DFT results

r2SCAN meta-GGA run on Dy2S3 in Pnma (remark: 4f levels left out) finished: calculated direct band gap = 1.07 eV; vs expt.: band gap 1.77 eV (orthorhombic)
r2SCAN with spin–orbit coupling run on Te₃SeO₈ in P1̄, hole carriers finished: S at carrier concentration 1e+18 cm⁻³ and T = 600 K = 733 μV/K, S at carrier concentration 1e+19 cm⁻³ and T = 600 K = 534 μV/K, S at carrier concentration 1e+20 cm⁻³ and T = 600 K = 336 μV/K, S at carrier concentration 1e+21 cm⁻³ and T = 600 K = 141 μV/K